Computed values

At the LAK on r2SCAN geometries level, an In atom (neighbours O at 2.12, 2.18, 2.19, 2.22, 2.29 and 2.54 Å; nearest metal Zn at 3.01 Å; 6.35 Å from the defect) at an O vacancy holding one H (charge 0; as H on metal; the missing O was bonded to 1 Ga and 2 Zn; nearest metals Zn at 1.6 Å, Zn at 2.0 Å, Ga at 2.3 Å, In at 3.1 Å and Ga at 3.4 Å) in a-InGaZnO (In:Ga:Zn = 5:1:3) (remark: not checked against measurements; a learned potential made the glass; it may ionize in a larger cell; the isotropic part lacks core polarization; this form is never the stable one in HSE06) shows an isotropic hyperfine interaction with the indium-115 nucleus of 84.0 MHz, a principal hyperfine parameter Aii of ¹¹⁵In (smallest in magnitude) of 81.0 MHz, a principal ¹¹⁵In hyperfine coupling constant of intermediate magnitude of 82.0 MHz and a ¹¹⁵In A-tensor principal value (largest by absolute value) of 88.0 MHz.